DFT results

- RbTlIn2Cl4 (space group P2/m): optB88-vdW arithmetic mean of the Voigt and Reuss shear moduli 7.21 GPa, VRH-averaged elastic modulus E 19.41 GPa, Poisson's ratio νH in the Hill approximation 0.347, aggregate compressional wave velocity VP 2.751 km/s, transverse elastic wave velocity in the polycrystal 1.331 km/s, ΘD (elastic) 137.8 K
- Pb2HgSnTe3Se (space group Pm): PET-MAD-S 1.6 (machine-learned potential) arithmetic mean of the Voigt and Reuss shear moduli 13.06 GPa, VRH-averaged elastic modulus E 32.97 GPa, maximum phonon frequency at Γ (simulation cell) 144.4 1/cm, Poisson's ratio νH in the Hill approximation 0.262, aggregate compressional wave velocity VP 2.342 km/s, transverse elastic wave velocity in the polycrystal 1.330 km/s
- K3NaH4 (space group Pm-3m): CHGNet 0.3.0 (machine-learned potential) arithmetic mean of the Voigt and Reuss shear moduli 2.57 GPa, VRH-averaged elastic modulus E 7.24 GPa, Poisson's ratio νH in the Hill approximation 0.406, aggregate compressional wave velocity VP 3.414 km/s, transverse elastic wave velocity in the polycrystal 1.357 km/s, ΘD (elastic) 164.8 K
- Zr2CoNi2PdGe3 (space group Amm2): PET-OMat-S (machine-learned potential) arithmetic mean of the Voigt and Reuss shear moduli 51.30 GPa, VRH-averaged elastic modulus E 138.3 GPa, maximum phonon frequency at Γ (simulation cell) 256.8 1/cm, Poisson's ratio νH in the Hill approximation 0.348, aggregate compressional wave velocity VP 5.126 km/s, transverse elastic wave velocity in the polycrystal 2.474 km/s
- WCr4 (space group I4/m): MACE-MPA-0 (machine-learned potential) arithmetic mean of the Voigt and Reuss shear moduli 106.6 GPa, VRH-averaged elastic modulus E 281.3 GPa, C11 418.1 GPa, C12 193.5 GPa, C13 158.5 GPa, C33 473.5 GPa
- HgZnSe2 (space group Cm): PET-MAD-S 1.6 (machine-learned potential) arithmetic mean of the Voigt and Reuss shear moduli 20.57 GPa, VRH-averaged elastic modulus E 54.66 GPa, Poisson's ratio νH in the Hill approximation 0.329, aggregate compressional wave velocity VP 3.449 km/s, transverse elastic wave velocity in the polycrystal 1.742 km/s, ΘD (elastic) 196.4 K
- PtCoNi2Si2 (space group P4mm): PET-OMat-S (machine-learned potential) arithmetic mean of the Voigt and Reuss shear moduli 69.45 GPa, VRH-averaged elastic modulus E 186.8 GPa, C11 250.8 GPa, C12 177.2 GPa, C13 148.7 GPa, C33 371.9 GPa
- zinc-blende BeSe (space group F-43m): GGA-PBEsol arithmetic mean of the Voigt and Reuss shear moduli 53.68 GPa, VRH-averaged elastic modulus E 131.4 GPa, C11 130.9 GPa, C12 53.74 GPa, C44 66.95 GPa, Poisson's ratio νH in the Hill approximation 0.224
- Y2Sc8AlGaN12 (space group Cm): GGA-PBEsol (remark: doubtful: it relaxed to a cell whose proportions differ from the given one's by over 8%) arithmetic mean of the Voigt and Reuss shear moduli 135.2 GPa, VRH-averaged elastic modulus E 332.8 GPa, energy of mixing ΔE_mix (reference states: YSc4GaN6 and YSc4AlN6, both in space group P3m1) 0.180 meV per atom, Poisson's ratio νH in the Hill approximation 0.231, aggregate compressional wave velocity VP 8.858 km/s, transverse elastic wave velocity in the polycrystal 5.239 km/s
- La3Pd2Pt2Ga4 (space group Immm): PET-MAD-S 1.6 (machine-learned potential) arithmetic mean of the Voigt and Reuss shear moduli 15.65 GPa, VRH-averaged elastic modulus E 44.19 GPa, maximum phonon frequency at Γ (simulation cell) 203.1 1/cm, energy of mixing ΔE_mix (reference states: La3Pd4Ga4 and La3Pt4Ga4, both in space group Immm) -27.52 meV per atom, Poisson's ratio νH in the Hill approximation 0.411, aggregate compressional wave velocity VP 3.376 km/s
- NiPdSn8 (space group C222): PET-OMat-S (machine-learned potential) arithmetic mean of the Voigt and Reuss shear moduli 19.54 GPa, VRH-averaged elastic modulus E 51.75 GPa, maximum phonon frequency at Γ (simulation cell) 169.1 1/cm, energy of mixing ΔE_mix (reference states: PdSn4 and NiSn4, both in space group Ccce) -0.131 meV per atom, Poisson's ratio νH in the Hill approximation 0.324, aggregate compressional wave velocity VP 3.134 km/s
- HgZn2S3 (space group P2_1): Stillinger-Weber (force field) arithmetic mean of the Voigt and Reuss shear moduli 24.71 GPa, VRH-averaged elastic modulus E 67.17 GPa, Poisson's ratio νH in the Hill approximation 0.359, aggregate compressional wave velocity VP 4.517 km/s, transverse elastic wave velocity in the polycrystal 2.119 km/s, ΘD (elastic) 255.4 K